A free-standing 2D crystal of HgNO₃I [No. 62] (thickness 1 layer) was studied in HSE06+D3, where its E_vac − E_CBM equals 3.7 eV.

Within HSE, a Ca dopant on a vanadium site in B2 VRu [No. 221] (on 1 of 16 sublattice sites) is found to have an energy of substitution of 1.3 eV.

Within AM05, AlGaNb₂O₈ [No. 8] (remark: doubtful: it includes the strain energy of another functional's geometry) is found to have an energy of mixing ΔE_mix (reference states: GaNbO₄ and AlNbO₄, both in space group C2/m) of 5.172 meV per atom.

Within HSE, Si substituting for P in Ga3AlP2As2 [Fmm2] (1 in 8) is found to have a computed maximum bandgap in the neighbourhood of the Fermi energy of 1.525 eV and a computed highest occupied to lowest unoccupied eigenvalue gap of 0.000 eV.